Simulation summary

Formula & Symmetry & System & Functional & Result \\
\hline
PuSe$_{2}$I$_{2}$ & P$\bar{1}$ & - & r2SCAN+rVV10 & average net Bader charge per Pu atom 1.77 e; average net Bader charge per Se atom -0.37 e; average net Bader charge per I atom -0.52 e \\
BiSn$_{3}$Te$_{4}$ & R$\bar{3}$m & - & r2SCAN+rVV10 & ε′(633 nm) -28; imaginary part of the dielectric constant at a wavelength of 633 nm 32 \\
Y$_{2}$FeGe$_{4}$ & Amm2 & - & r²SCAN & elastic shear modulus 48.6 GPa; E 122 GPa; lateral contraction ratio ν 0.25; calculated density 6.32 g cm⁻³; bulk modulus under hydrostatic loading 81.6 GPa; universal anisotropy 0.32 \\
Y$_{3}$Cu$_{4}$Ga$_{4}$ & Immm & - & r²SCAN & average Bader volume per Y atom 15.7 Å³; average Bader volume per Cu atom 16.7 Å³; average Bader volume per Ga atom 20.8 Å³ \\
Y$_{3}$Sc$_{2}$Cu$_{3}$ & Immm & - & r²SCAN & formation energy from the elements -0.15 eV per atom \\
RaHfF$_{6}$ & R$\bar{3}$m & - & r²SCAN & per-atom electron population of the occupied Hf(5d) states 1.5; hafnium 5d band centre (filled states only, valence band top at zero) -2.34 eV; per-atom electron population of the occupied F(2p) states 5.6; fluorine 2p band centre (filled states only, valence band top at zero) -1.33 eV \\
Sr$_{2}$Pd$_{6}$PTe & Pmmn & - & r²SCAN & first-neighbor distance r(Pd–P) 2.30 Å; first-neighbor distance r(Pd–Te) 2.61 Å; first-neighbor distance r(Sr–Pd) 3.12 Å \\
Sc$_{6}$SnGe$_{2}$S$_{3}$ & C2/m & 119Sn Mössbauer spectrum & r²SCAN & Sn isomer shift relative to CaSnO$_{3}$ or SnO$_{2}$ 2.04 mm/s; tin quadrupole splitting Δ 1.24 mm/s; principal EFG component V$_{zz}$ at the Sn site -13.2 ×10²¹ V/m²; EFG asymmetry parameter η at the Sn site 0.91 \\
CaPd$_{4}$Zn$_{2}$Al & R$\bar{3}$m & - & r²SCAN & cell volume per atom 16.5 A^3/atom \\
tetragonal RuCs2Cl5F & I4mm, no. 107 & 99Ru Mössbauer parameters & r2SCAN+rVV10 & ruthenium isomer shift referenced to metallic ruthenium -0.34 mm/s; Ru Mössbauer quadrupole coupling constant e²qQ 1.42 mm/s; principal EFG component V$_{zz}$ at the Ru site 18.3 ×10²¹ V/m²; EFG asymmetry parameter η at the Ru site 0.00 \\
Sr$_{2}$InSnO$_{6}$ & P2$_{1}$/c & - & r²SCAN & formation energy from the elements -2.24 eV per atom \\
Mg$_{4}$AuSn$_{3}$ & P4/mmm & - & r²SCAN & ε′(633 nm) -25; imaginary part of the dielectric constant at a wavelength of 633 nm 15 \\
MgPd$_{8}$Sn$_{2}$ & Immm & - & r²SCAN & Pd 4d partial density of states at the Fermi level per eV per Pd atom 0.22; Sn 5s partial density of states at the Fermi level per eV per Sn atom 0.087; Sn 5p partial density of states at the Fermi level per eV per Sn atom 0.38 \\
Sc$_{5}$Ga$_{5}$Al$_{2}$ & C2/m & - & r²SCAN & ε′(633 nm) 1.1; imaginary part of the dielectric constant at a wavelength of 633 nm 20 \\
Ta$_{2}$AuAl & I4/mmm & - & r²SCAN & C11 226 GPa; C12 218 GPa; C13 133 GPa; C33 296 GPa; C44 118 GPa; C66 136 GPa \\
Y$_{2}$CdGe$_{2}$ & P4/mbm & - & r²SCAN & C11 120 GPa; C12 56.4 GPa; C13 58.3 GPa; C33 139 GPa; C44 74.3 GPa; C66 60.3 GPa \\